Calculated properties

the gas-phase protolysis MoO2F2 + (CH3)3CNH2 → MoO2((CH3)3CNH)F + HF; CCSD(T)//ωB97X-D3(BJ) (remark: the same calculation in ωB97M-V missed its lab check on transition metals' reaction enthalpies); heat of reaction ΔH at 298 K 8.1 kJ mol⁻¹